Computed values

Crystal  Space group  System  Method  Remark  Defect formation enthalpy ΔHf [eV]
TiNbW4N6  Pmm2  neutral V(Ti) defect, 48-atom supercell, elemental reference states  PBEsol  -  2.17
ordered GaP0.375As0.625  R3m  neutral V(As) defect (site 1 of 5), 48-atom supercell, elemental reference states  PBEsol  doubtful  3.10
Sr2ScSbO6  I4/m  neutral Sb(Sr) defect, 30-atom supercell, elemental reference states  MACE-MPA-0 (machine-learned potential)  -  5.39
LaZrNi2Ge2  P-3m1  neutral V(Ni) defect, 24-atom supercell, elemental reference states  PET-OMat-S (machine-learned potential)  -  1.10
AuAgIn  I4mm  neutral In vacancy, 27-atom cell, from the pure elements  PBEsol  -  0.96
SrZrPd2  P4/mmm  neutral V(Pd) defect, 32-atom supercell, elemental reference states  r²SCAN  -  2.03
NaCrSe2  P-3m1  neutral V(Se) defect, 36-atom supercell, elemental reference states  PBEsol  -  2.99
SbSBr  C2/m  neutral V(Br) defect, 36-atom supercell, elemental reference states  SG4  doubtful: it includes the strain energy of another functional's geometry  2.11
Zr3TiMoC5  Cm  neutral Mo(Zr) defect (site 1 of 3), 30-atom supercell, elemental reference states  HSE06  doubtful: it includes the strain energy of another functional's geometry  2.31
Zr7As4  P-1  neutral As vacancy (site 3 of 4), 44-atom cell, Zr-rich  PET-OMAD-S (machine-learned potential)  -  1.35
TiNbCAs  P-3m1  neutral Nb(As) defect, 32-atom supercell, elemental reference states  optB88-vdW  doubtful: it includes the strain energy of another functional's geometry  3.79
Li2CaPbCl6  R3  neutral Ca-on-Li antisite (site 2 of 2), 30-atom cell, from the pure elements  r²SCAN  -  -0.51
CsB3H8  Cmcm  neutral V(H) defect (site 2 of 3), 72-atom supercell, elemental reference states  r2SCAN+rVV10  doubtful: it includes the strain energy of another functional's geometry  1.32
Hf4ZnN2S  P-6m2  neutral V(N) defect, 32-atom supercell, elemental reference states  HSE06  doubtful: it includes the strain energy of another functional's geometry  3.98
Mg6MnO8  Fm-3m  neutral V(O) defect (6-fold site), 30-atom supercell, elemental reference states  PBEsol  -  6.68
Sn3O4  Pbam  neutral V(Sn) defect (6-fold site), 42-atom simulation cell, Sn-rich chemical potentials  MS2  doubtful: it includes the strain energy of another functional's geometry  3.73